First-principles data

Formula; Space group; System; Functional; Remark; Result
CoSi2; No. 225; cleavage through a sheet of Sb on Si sites in the (111) plane, fluorite-type lattice, 2.05 Sb atoms per nm² or 1 per 4 surface-cell primitives, neutral cell, interplanar cut at 1.53 Å spacing, both new surfaces terminated by Si, initial state with Sb inside the crystal; r2SCAN meta-GGA; -; "Sb Bader charge 0.34 e; shortest Sb-Co interatomic distance 2.389 Å; expansion perpendicular to the sheet 0.10 Å"
silanol-terminated SiO2 (α-cristobalite, (101) face) with 4.9 single ≡Si–OH sites per nm²; -; "Sb atom (in C2H6OSSb; bonded to O and S, and to O of the surface) of the adsorbed product of the step O-Sb(OEt)2* + H2S → O-Sb(OEt)(SH)* + EtOH (earlier: Sb(OEt)3 binds at O-H and loses OEt as EtOH), areal coverage of 0.61 per square nanometer"; r²SCAN on r²SCAN+rVV10 geometries; "the product may have lower forms; less sure, as electrons probably drifted into a level that the hole pulls down"; "Q_Bader of Sb (final state, incl. core-hole charge) 2.00 e; number of electrons gained by the adsorbate on core-hole formation from Bader analysis, which overestimates the charge transfer 0.22"